First-principles data

Task: estimate the r²SCAN+rVV10 result for orthorhombic Mg$_2$CoN$_2$ (No. 67).
Answer: theoretical band gap 0.91 eV

In experiments on Ga2O3 (R-3c), the band gap is 5.1 eV (α, corundum).
Task: estimate the G0W0 with spin-orbit coupling result for α-Ga2O3 (R-3c).
Answer: theoretical band gap 5.22 eV

Task: estimate the r2SCAN result for rhombohedral BaYS$_2$ (No. 166).
Answer: theoretical band gap 0.00 eV

Task: estimate the G0W0 with spin-orbit coupling result for cubic Na$_3$BiO$_3$ (No. 217).
Answer: theoretical band gap 4.86 eV

Q: What does HSE06 give for cubic Cs$_3$V$_{13}$O$_{28}$F$_{12}$ (No. 217)?
A: The theoretical band gap is 3.83 eV.

Q: What does r²SCAN+rVV10 give for K6Li3Al3Sb2As4 (C222)?
A: The theoretical band gap is 0.74 eV.

Task: estimate the HSE06 result for triclinic Cs$_2$BaZn$_4$Ga$_4$Sb$_8$O$_{32}$ (No. 1).
Answer: theoretical band gap 3.38 eV

Q: What does HSE06 give for cubic Sr$_{12}$RuGe$_3$H$_6$O$_4$ (No. 204)?
A: The theoretical band gap is 0.95 eV.

Task: estimate the r²SCAN+U+rVV10 result for monoclinic LuWO$_4$ (No. 13).
Answer: theoretical band gap 1.53 eV

Q: What does r²SCAN+rVV10 give for orthorhombic La$_2$BiTaO$_7$ (No. 63)?
A: The theoretical band gap is 2.89 eV.

Task: estimate the HSE06 result for tetragonal ZnMn$_3$Sc$_8$O$_{16}$ (No. 115).
Answer: theoretical band gap 4.63 eV

Q: What does HSE06 give for orthorhombic NiAl$_3$Si$_2$O$_{10}$ (No. 29)?
A: The theoretical band gap is 2.39 eV.